DFT results

r²SCAN+U+rVV10 run on MnV3O2(OH)9·H2O (P1, triclinic) (remark: the magnetic order is undecided) finished: net magnetic moment μ = 0.33 μB/atom
r²SCAN run on Ca3YBN4 (C2/m, monoclinic) finished: net magnetic moment μ = 0.00 μB/atom